Computed values

With r2SCAN+D3(BJ), we obtain for Ag3 Br6 Cl2 I1 [C2/m] (remark: doubtful: it includes the strain energy of another functional's geometry) an enthalpy of mixing ΔH<sub>mix</sub> from the C2/m end members AgIBr<sub>2</sub> and AgClBr<sub>2</sub> of 5.445 meV atom⁻¹.